DFT results

optB88-vdW run on ZnBi2 (space group P-3m1), +1.8% shear strain between [1-100] and [0001] finished: mean Fermi velocity = 6.636 10⁵ m/s, shear stress = -0.231 GPa
PBEsol run on InAgS2 (space group P3m1), on the lattice of AgInSe2 finished: mean Fermi velocity = 2.834 10⁵ m/s
LDA run on Au2Nb (space group P6/mmm), -3% biaxial strain in the (11-20) plane (remark: doubtful) finished: mean Fermi velocity = 5.605 10⁵ m/s
r²SCAN+D3(BJ) run on SeTe (space group C2/m) (remark: doubtful) finished: mean Fermi velocity = 7.089 10⁵ m/s
AM05 run on ZnAuNi2 (space group I4/mmm) finished: mean Fermi velocity = 2.901 10⁵ m/s
HSE03 run on AlNi3 (space group Cmmm) (remark: doubtful) finished: mean Fermi velocity = 3.552 10⁵ m/s
optPBE-vdW run on Ru2CuAl (space group P4/mmm) (remark: doubtful) finished: mean Fermi velocity = 3.647 10⁵ m/s
LDA (VWN) run on AlTaNi2 (space group P4/mmm) (remark: doubtful) finished: mean Fermi velocity = 4.585 10⁵ m/s
LDA run on Ba2CoAu (space group R3m), on the lattice of Ba2IrAu (remark: doubtful) finished: mean Fermi velocity = 1.841 10⁵ m/s
PBEsol run on AlAu2Y (space group Fm-3m) (remark: doubtful) finished: mean Fermi velocity = 8.029 10⁵ m/s
MVS run on MgLi3 (space group Pm-3m), on the lattice of MgGa3 (remark: doubtful) finished: mean Fermi velocity = 8.587 10⁵ m/s
LDA run on HfN (space group P63/mmc) (remark: doubtful) finished: mean Fermi velocity = 4.980 10⁵ m/s
r²SCAN run on LaBi (space group P4/mmm), on the lattice of LaSb (remark: doubtful) finished: mean Fermi velocity = 3.767 10⁵ m/s
r²SCAN run on CuTa (space group Pm-3m) (remark: doubtful) finished: mean Fermi velocity = 3.337 10⁵ m/s
LDA (VWN) run on Re3Si (space group Fm-3m), on the lattice of Ti3Si (remark: doubtful) finished: mean Fermi velocity = 3.348 10⁵ m/s
MS0 run on SrZrPI (space group R3m) finished: mean Fermi velocity = 1.612 10⁵ m/s
r²SCAN run on AlInNSb (space group P3m1) (remark: doubtful) finished: mean Fermi velocity = 4.502 10⁵ m/s
r²SCAN+SOC run on NiAs-type TiSb (remark: doubtful) finished: mean Fermi velocity = 1.994 10⁵ m/s
HSE06 run on HgAgLa2 (space group Fm-3m) finished: mean Fermi velocity = 4.896 10⁵ m/s, shear modulus (Hill average) = 20.63 GPa, Young's modulus (Hill average) = 54.78 GPa, elastic constant C11 = 72.37 GPa, elastic constant C12 = 43.36 GPa, elastic constant C44 = 26.12 GPa
LDA run on Cu3Au-type Cu3Pt, +1% biaxial strain in the (110) plane (remark: doubtful) finished: mean Fermi velocity = 5.183 10⁵ m/s
r²SCAN run on PdS (space group P63/mmc), -1% biaxial strain in the (0001) plane (remark: doubtful) finished: mean Fermi velocity = 3.417 10⁵ m/s
SG4 run on RhSrBaGe (space group R3m), -2% biaxial strain in the (0001) plane (remark: doubtful) finished: mean Fermi velocity = 2.169 10⁵ m/s
r²SCAN+D3(BJ) run on BiIn (space group P-6m2), +2% uniaxial strain along [0001] finished: mean Fermi velocity = 10.12 10⁵ m/s
HSE06 run on V2AuAl (space group I4/mmm) (remark: doubtful) finished: mean Fermi velocity = 6.074 10⁵ m/s